Calculated properties

DD-PBE0 on HSE06 geometries run on Si-I, substitutional B paired with a Fe interstitial, charge +1, spin 2, about Cs symmetry, nucleus: Si with 1 B at 2.17 Å, 3 Si at 2.37 to 2.47 Å and 1 Fe at 2.54 Å, 2.54 Å from the atom with the most spin, mean of 2 alike (remark: the isotropic part lacks core polarization) finished: ²⁹Si isotropic hyperfine coupling constant = -3.24 MHz, axial spin-dipolar term b of the ²⁹Si A-tensor (A∥ = a_iso + 2b) = -2.13 MHz